First-principles data

## Pd2Cd3In3 (Amm2)
SCAN results
remark: doubtful: it includes the strain energy of another functional's geometry
energy of mixing from PdIn3 and PdCd3 in the Cmcm structure: -5.008 meV/atom